Simulation summary

- Pt5NiAs in Pmmm, Ga substituting for As, 1 in 4: DFT (r2SCAN) (remark: doubtful: the run may have ended in a false, metastable or unconverged electronic or spin state) substitutional energy -0.9 eV
- TaPt2S2Se4 in Cm: r²SCAN+D3(BJ) density of electronic states g(E) within roughly 0.4 eV on either side of the Fermi level 0.365 states/eV per atom
- Y2SbTe in R-3m, neutral Sb vacancy, 28-atom cell, from the pure elements: DFT (PBEsol) formation enthalpy 3.4 eV
- ZrRuCoGa in F4̄3m, no. 216, Mn-for-Co substitution (Mn_Co), dopant: Mn, 12.5%: DFT (PBEsol) density of electronic states g(E) within roughly 0.4 eV on either side of the Fermi level 0.375 states/eV per atom, DOS spin polarization near EF -27.82 %, total spin magnetic moment of the cell 1.643 Bohr magnetons, maximum atom-resolved spin moment 1.920 Bohr magnetons
- Pt₃Ni₇(110) in Pmm2, no. 25, slab thickness = 6.3 Å: DFT (r2SCAN) average distance from each atom to its closest neighbor 2.481 Å, film thickness measured between the outermost atomic centers 4.337 Å, shortest interatomic distance 2.418 Å
- PtS in P4₂/mmc, no. 131, Re-for-Pt substitution (Re_Pt), 1/16 substitution: DFT (r2SCAN) (remark: doubtful: the cell's symmetry or starting geometry may have kept it from a lower structure) theoretical largest Eg near the Fermi energy 0.328 eV, theoretical HOMO-LUMO gap 0.070 eV [lab value: undoped PtS (tetragonal, B17, P42/mmc): optical gap 0.8 eV (polycrystal)]
- Nb₂WSi₃Ge₃ in C2, no. 5: PET-OMAD-S (machine-learned potential) arithmetic mean of the Voigt and Reuss shear moduli 116.3 GPa, aggregate Young's modulus Y (VRH) 284.0 GPa, highest Γ-point phonon frequency of the simulation cell 355.7 cm-1, alloy formation enthalpy from the C222 parent compounds Nb₂WSi₆ and Nb₂WGe₆ 19.29 meV atom⁻¹, Hill-averaged Poisson ratio 0.220, vL (polycrystal) 6.215 km s⁻¹
- MnPd₂Au in P4/mmm, no. 123, neutral interstitial H atom (Hᵢ), 32-atom supercell, referenced to the pure elements: r²SCAN+rVV10 (remark: doubtful: it includes the strain energy of another functional's geometry) formation enthalpy 0.1 eV
- Sc₄AsSe₄(110) in I4/m, no. 87, slab thickness = 12.0 Å: GAM work function Φ 3.8 eV
- Zr₂C(112̄0) in R3̄m, no. 166, slab thickness = 8.3 Å: DFT (LDA) density of electronic states g(E) within roughly 0.2 eV on either side of the Fermi level 0.887 states/eV per atom
- InAlSe₂(001) in C2/c, no. 15, slab thickness = 9.8 Å: r²SCAN+rVV10 E_vac − E_CBM 3.6 eV
- LuCr₄Al₈ in I4/mmm, no. 139, neutral Lu antisite on the Al site (Lu_Al) (12-fold site), 26-atom supercell, referenced to the pure elements: PET-OMat-S (machine-learned potential) formation enthalpy 2.0 eV
- Ga4PAs3 in Cm, neutral As-on-Ga antisite (site 1 of 8), 32-atom cell, from the pure elements: DFT (r2SCAN) formation enthalpy 2.6 eV
- CuBSe₂ in Pna2₁, no. 33: hybrid DFT (HSE06) theoretical minimum vertical band gap 2.992 eV
- CrB-type ScGa(100), slab thickness = 11.9 Å: hybrid DFT (HSE06) density of electronic states g(E) within roughly 0.2 eV on either side of the Fermi level 0.732 states/eV per atom
- Na₂HgSnSe₄(100) in I4̄, no. 82, slab thickness = 16.8 Å: DFT (r2SCAN) IP 5.9 eV